Calculated properties

r2SCAN meta-GGA run on Na2Mn2TaSe6 in C2/m finished: Mn 3d PDOS per atom integrated over occupied states = 5.3, occupied Mn 3d band center relative to the Fermi level = -3.34 eV, Ta 5d PDOS per atom integrated over occupied states = 3.5, Se 4p PDOS per atom integrated over occupied states = 4.8, occupied Se 4p band center relative to the Fermi level = -3.01 eV
r2SCAN meta-GGA run on silicon in I-43m finished: Si 3p PDOS per atom integrated over occupied states = 2.8, centroid of the occupied Si 3p PDOS (E_VBM = 0) = -2.93 eV
r2SCAN meta-GGA run on RbB3N2H12 in P2_1/c finished: Rb 4p PDOS per atom integrated over occupied states = 6.0, centroid of the occupied Rb 4p PDOS (E_VBM = 0) = -8.40 eV, B 2p PDOS per atom integrated over occupied states = 2.3, centroid of the occupied B 2p PDOS (E_VBM = 0) = -1.25 eV, N 2p PDOS per atom integrated over occupied states = 4.1, centroid of the occupied N 2p PDOS (E_VBM = 0) = -4.91 eV
r2SCAN meta-GGA run on YMgRh4Al2 in P4/mmm finished: Y 4d PDOS per atom integrated over occupied states = 2.2, occupied Y 4d band center relative to the Fermi level = -3.12 eV, Rh 4d PDOS per atom integrated over occupied states = 8.5, occupied Rh 4d band center relative to the Fermi level = -2.46 eV, Al 3p PDOS per atom integrated over occupied states = 2.1, occupied Al 3p band center relative to the Fermi level = -3.32 eV